First-principles data

vdW-DF-cx gives orthorhombic ordered Sr3Sn0.5Ge0.5O in Imm2, no. 44 (remark: doubtful: it includes the strain energy of another functional's geometry) an energy of mixing from Sr3GeO and Sr3SnO in the Imma structure of 6.882 meV/atom.